Task: estimate the r2SCAN meta-GGA result for a Re-for-C substitution in 4H-SiC [P6_3mc] (Wyckoff 2a site, 4-fold coordinated by Si, mean neighbour distance 1.89 Å).
Answer: d_NN(Re–Si) at q = 0 2.18 Å, Δr(Re) from the lattice site, q = 0 0.98 Å, d_NN(Re–Si) at q = -1 2.17 Å and Δr(Re) from the lattice site, q = -1 1.04 Å